* TaSnS4, atomically thin sheet, in-plane strain: +3%, biaxial: PBEsol avg. NN distance rNN 2.490 Å, thickness excluding van der Waals radii 2.775 Å, shortest Ta–neighbor distance in the first coordination shell 2.446 Å, first-shell Ta bond distance (max.) 2.490 Å
* Sb2SeTe2, atomically thin sheet, uniaxial strain of -0.5% parallel to the shortest primitive vector: PBEsol avg. NN distance rNN 2.933 Å, thickness excluding van der Waals radii 7.238 Å, shortest Sb–neighbor distance in the first coordination shell 2.799 Å, first-shell Sb bond distance (max.) 3.130 Å, in-plane strain perpendicular to the loading direction 0.134 %
* Hf2SnGeO8 (#65), (001)-plane biaxial strain: +1%, cell clamped out of plane: PBEsol avg. NN distance rNN 1.992 Å, shortest Sn–neighbor distance in the first coordination shell 2.057 Å, first-shell Sn bond distance (max.) 2.105 Å
* HfTa2W2C5 (Imm2), +2.4% uniaxial strain along [010], other dimensions held: r²SCAN avg. NN distance rNN 2.211 Å, shortest W–neighbor distance in the first coordination shell 2.192 Å, first-shell W bond distance (max.) 2.284 Å